According to optB88-vdW, a Br atom occupying a Te lattice site (Br_Te) (next to 1 Ti and 2 Zr) in hafnium zirconium titanium telluride (HfZr2TiTe8) [#10] (1 in every 16 substituted) (remark: doubtful: it includes the strain energy of another functional's geometry) has a ΔE_sub of -1.10 eV.

At the DFT (PBEsol) level, hafnium palladium phosphide (Hf2PdP2) [#194] shows an E_f of -1.13 eV atom⁻¹.

At the hybrid DFT (HSE06) level, the (10-10) surface plane of Co3PtNi3 intermetallic [#176] (11.5 Å slab) shows a total magnetic moment per atom of 1.30 μB/atom.

According to DFT (r2SCAN), a Pt atom occupying a Rh lattice site (Pt_Rh) in RhBaSbO6 [#149] (1 in every 6 substituted) has a lattice constant a of 5.272 Å, a unit-cell edge length c of 5.778 Å, an average distance from the dopant site to its 6 nearest neighbors of 1.997 Å and a relative variation of the volume per atom of 0.220 %.

According to DFT (r2SCAN), a Ge atom occupying a Fe lattice site (Ge_Fe) in FeSi (iron monosilicide) [#221] (1 in every 16 substituted) has a density of states within about 0.4 eV of the Fermi energy of 0.550 states/eV per atom.

According to PET-MAD-S 1.6 (machine-learned potential), AuCu2Mg intermetallic [#22] has a Voigt–Reuss–Hill shear modulus of 37.50 GPa, a modulus of elasticity (Hill average) of 100.6 GPa, a ν_VRH of 0.341, a longitudinal sound velocity v_l (polycrystalline) of 3.938 km s⁻¹, a transverse elastic wave velocity in the polycrystal of 1.933 km s⁻¹ and a Debye temperature from elastic wave velocities of 265.6 K.

According to DFT (LDA), a neutral Bi antisite on the As site (Bi_As) in palladium bismuth arsenide (Pd5BiAs) [#123] (28-atom supercell) has a density of states within about 0.4 eV of the Fermi energy of 0.515 states/eV per atom.

At the DFT (PBEsol) level, the (10-10) surface of Cs2CaCdI6 [P-3m1] (21.4 Å film) shows a VBM depth below vacuum of 5.47 eV.